{"formula": "Au4 In1 Si3 Sr2", "sg": "P4̄m2", "xc": "r²SCAN", "free-carrier plasma energy without interband screening [eV]": 5.47, "smallest eigenvalue of the unscreened plasma frequency tensor [eV]": 5.31, "lowest plasmon excitation energy [eV]": 13.10, "−ε′/ε″ (633 nm)": 0.07, "fraction of incident sunlight absorbed by an opaque specimen [%]": 38, "visible transmittance T_vis at a film thickness of 10 nm [%]": 30}
{"formula": "Bi2 Cl1 Eu1 O4", "sg": "P4/mmm", "xc": "HSE", "theoretical minimum direct band gap [eV]": 2.34}
{"formula": "Cs2 O7 U2", "sg": "C2/m", "xc": "GW (G₀W₀@r2SCAN)", "QP weight at the VBM": 0.73, "renormalisation factor Z at the conduction-band minimum": 0.70}
{"formula": "MgZr3Ni8", "sg": "R3m", "xc": "r²SCAN", "CIE L*": 82, "colour parameter a*": 1, "CIE b*": 4, "chroma (C*_ab)": 4}